First-principles data

We ran LAK on r²SCAN geometries on a Ga atom (bonded to 4 O; 3.84 Å from the defect) at an O vacancy holding one H (charge +1; as H on metal; the missing O was bonded to 1 In, 2 Ga and 1 Zn; nearest metals Ga at 1.8 Å, Zn at 2.1 Å, Ga at 2.3 Å, In at 2.4 Å and Ga at 3.5 Å) in a-In–Ga–Zn–O with cation ratio In:Ga:Zn = 1:4:1 (remark: such values missed their lab check; a learned potential made the glass; the sign means little, as η is near 1) and found that its NQCC C_Q for Ga-71 is 19.0 MHz.
We ran LAK on r²SCAN geometries on a Ga atom (bonded to 4 O at 1.81 to 1.91 Å) in amorphous Ga-Zn oxide (Ga:Zn = 5:1) (defect-free, quenched sample 7) (remark: such values missed their lab check; a learned potential made the glass) and found that its NQCC C_Q for Ga-71 is -23.0 MHz.